First-principles data

Formula	System	Method	Remark	Result
gaseous Mo(CO)4(PH3)	name: tetracarbonyl(phosphine)molybdenum	ωB97M-V without VV10//ωB97X-D3(BJ)	-	dipole moment 4.73 D
free-standing rock-salt (Fm-3m) AlN(110) slab with 16 cation layers	bare surfaces	PBEsol on r2SCAN+rVV10 geometries	not checked against measurements	surface formation energy (mean of both faces) 3.42 J/m2; relative energy (bulk P63mc wurtzite taken as zero) 513.9 meV per cation; energy of the crystal that it was cut from relative to the bulk wurtzite (P63mc) phase 207.2 meV per cation; absolute electrostatic potential energy difference between the vacuum regions on either side of the slab 0.00 eV